Simulation summary

Within rev-vdW-DF2//r2SCAN+rVV10, the reaction [C2H3O2]* + MoCl5 → Cl* + [C2H3O2]MoCl4* at a full inhibitor layer of acetic acid (bound by AcOH → C2H3O2* + ½ H2; 7.6 per nm²) on clean Ru(0001) (in-plane cell area 1.57 nm²) (remark: not checked against measurements) is found to have a transition-state energy (relative to the separated reactants) of 1.15 eV and a reaction energy (from the separated reactants to the adsorbed products) of 0.27 eV.